Simulation summary

According to DFT-PBEsol, cubic RbPbBr3 [Pm-3m] has a density ρ of 4.369 g/cm³, an average nearest-neighbor distance of 3.179 Å, a lattice parameter a of 5.871 Å and an avg. NN distance at the Rb site (12 neighbors) of 4.151 Å.
According to DFT-PBE, GaAl4 [I4/mmm] has a density ρ of 3.510 g/cm³, an average nearest-neighbor distance of 2.854 Å, a lattice parameter a of 2.898 Å, a unit cell dimension c of 20.01 Å and an avg. NN distance at the Ga site (12 neighbors) of 2.896 Å.
At the DFT-PBE level, Pt2Ge [P6_3/mmc] shows a density ρ of 16.07 g/cm³, an average nearest-neighbor distance of 2.590 Å, a lattice parameter a of 4.226 Å, a unit cell dimension c of 6.183 Å and an average first-shell bond length around the Pt site of 2.867 Å.
According to DFT-PBEsol, BiAlS3 [P2_1/m] has a density ρ of 4.794 g/cm³, an average nearest-neighbor distance of 2.483 Å, a lattice parameter a of 6.014 Å, a lattice constant b of 3.646 Å, a unit cell dimension c of 10.63 Å and a cell angle beta (conventional cell) of 99.18 degrees.
At the DFT (r2SCAN) level, Mg3Si2GeSb6 [P31m] shows a density ρ of 4.132 g/cm³, an average nearest-neighbor distance of 2.625 Å, a lattice parameter a of 7.638 Å, a unit cell dimension c of 7.417 Å and an average first-shell bond length around the Sb site of 2.737 Å.
At the DFT-PBE level, Ta4GeAlC2 [P-6m2] shows a density ρ of 12.20 g/cm³, an average nearest-neighbor distance of 2.343 Å, a lattice parameter a of 3.161 Å, a unit cell dimension c of 13.33 Å and an avg. NN distance at the Ta site (3 neighbors) of 2.194 Å.
According to DFT-PBE, IrNi3 [R-3m] has a density ρ of 12.58 g/cm³, an average nearest-neighbor distance of 2.520 Å, a lattice parameter a of 2.615 Å, a unit cell dimension c of 24.64 Å and an avg. NN distance at the Ni site (12 neighbors) of 2.572 Å.
At the DFT-PBEsol level, MgZnIn4O8 [F-43m] shows a density ρ of 6.285 g/cm³, an average nearest-neighbor distance of 2.070 Å, a lattice parameter a of 8.944 Å and an avg. NN distance at the In site (6 neighbors) of 2.185 Å.